{"compound": "Li4MoB4", "space_group": "P-3m1", "method": "a learned potential, which relaxed it where DFT didn't", "volume, as a learned potential alone relaxes it [Å³ per atom]": 12.34, "formation energy, as a learned potential alone relaxes it [eV per atom]": -0.226, "energy above rivals, as a learned potential alone relaxes it [meV per atom]": 30}
{"compound": "monoclinic La6RuPt", "space_group": "P21/m, monoclinic", "method": "r²SCAN", "calculated band gap [eV]": 0.00}
{"compound": "RbSnBr3", "space_group": "Pmc21", "method": "HSE", "calculated band gap [eV]": 1.76}
{"compound": "tetragonal BaPd2Al2", "space_group": "I4/mmm, tetragonal", "method": "GGA-PBEsol", "resistivity at 300 K [μΩ cm]": 15.3}
{"compound": "triclinic Na3Sn2Cl7", "space_group": "P1, triclinic", "method": "r2SCAN+rVV10", "volume [Å³ per atom]": 27.7}
{"compound": "trigonal Ga2As2Te5", "space_group": "P-3m1, trigonal", "method": "r2SCAN+rVV10", "remark": "without LO-TO splitting", "highest zone-center phonon frequency [cm⁻¹]": 289}
{"compound": "trigonal Re3B2C", "space_group": "P3m1, trigonal", "method": "LDA", "depth of absorption at 30.4 nm by TDDFT [nm]": 38.8, "depth of absorption at 58.4 nm by TDDFT [nm]": 4.8, "reflectance at 30.4 nm by TDDFT [%]": 0.59, "reflectance at 58.4 nm by TDDFT [%]": 41.2}
{"compound": "half-Heusler LiAlSn", "method": "r²SCAN", "volume [Å³ per atom]": 22.0}
{"compound": "monoclinic RbNaSiO3", "space_group": "P21, monoclinic", "method": "r²SCAN", "volume [Å³ per atom]": 14.6}
{"compound": "tetragonal RbBr2", "space_group": "I4/mmm, tetragonal", "method": "r2SCAN+rVV10", "lowest optical vibration at Γ [cm⁻¹]": 23, "highest vibration at Γ, with the longitudinal shift [cm⁻¹]": 223}
{"compound": "NbRuAs", "space_group": "F-43m", "method": "r²SCAN", "highest zone-centre line's slope with pressure [cm⁻¹ per GPa]": 2.47, "highest zone-centre line's Grüneisen parameter": 2.01, "highest Raman-active line's slope with pressure [cm⁻¹ per GPa]": 2.47, "least Grüneisen parameter of a zone-centre line above 50 cm⁻¹": 2.01, "bulk modulus under hydrostatic pressure [GPa]": 198, "highest vibration at Γ, without the longitudinal shift [cm⁻¹]": 243}
{"compound": "rhombohedral Li8BaZn", "space_group": "R-3m, rhombohedral", "method": "r²SCAN", "formation energy [eV per atom]": 0.01}
{"compound": "Cs2OsO5", "space_group": "Pnma", "method": "GGA-PBEsol", "density [g/cm³]": 6.22}
{"compound": "cubic ordered ZnSe0.25S0.75", "space_group": "P-43m, cubic", "method": "r²SCAN", "formation energy [eV per atom]": -0.94}
{"compound": "Au2Sb4Te3", "space_group": "P-3m1", "method": "r²SCAN", "width of the hyperbolic range of photon energy [eV]": 0.00, "chroma C*": 0.00, "lightness L*": 94, "redness a*": 0.00, "yellowness b*": 0.00, "least plasma energy over polarisations [eV]": 5.17}
{"compound": "cubic YZn2In", "space_group": "Fm-3m, cubic", "method": "r²SCAN", "density [g/cm³]": 6.98, "cohesive energy [eV/atom]": 2.69, "states at Fermi level [per eV per atom]": 0.229}
{"compound": "hexagonal titanium(II) telluride", "space_group": "P63/mmc, hexagonal", "method": "r2SCAN+rVV10, for the best-conducting or the mean polarisation", "energy of the lowest plasmon for the best-conducting or the mean polarisation [eV]": 17.97}
{"compound": "hexagonal LiPt", "space_group": "P-6m2, hexagonal", "method": "r²SCAN", "formation energy [eV per atom]": -0.64}
{"compound": "PaUCo2", "space_group": "C2", "method": "r2SCAN, from the Fermi surface", "mean plasma frequency [eV]": 2.59}
{"compound": "orthorhombic LuHf2Rh2Sb3", "space_group": "Imm2, orthorhombic", "method": "r²SCAN", "shear modulus [GPa]": 54, "Young's modulus [GPa]": 140}
{"compound": "tetragonal BaAu4", "space_group": "I4/mmm, tetragonal", "method": "the learned potential PET-MAD, at its own relaxed structure and not DFT's", "volume, as a learned potential alone relaxes it [Å³ per atom]": 24.52, "formation energy, as a learned potential alone relaxes it [eV per atom]": -0.471, "energy above rivals, as a learned potential alone relaxes it [meV per atom]": 73}
{"compound": "SiS2", "space_group": "P21/c", "method": "the Bethe-Salpeter equation (on r2SCAN's bands)", "binding energy of the lowest singlet exciton by the Bethe-Salpeter equation [eV]": 0.530, "height of the first bright exciton above the lowest singlet [meV]": 191, "total oscillator strength of the first bright exciton [per nm³]": 0.98, "best-polarised oscillator strength of the first bright exciton [per nm³]": 2.9, "height of the lowest singlet exciton above the lowest triplet [meV]": 262.3}
{"compound": "rhombohedral La2GeSiSe", "space_group": "R3m, rhombohedral", "method": "GGA-PBEsol", "resistivity at 300 K of a square wire 8 nm wide [μΩ cm]": 41.9}
{"compound": "D019 yttrium trialuminide", "space_group": "P63/mmc, hexagonal", "method": "linear response in r2SCAN", "electron-phonon coupling λ": 0.27}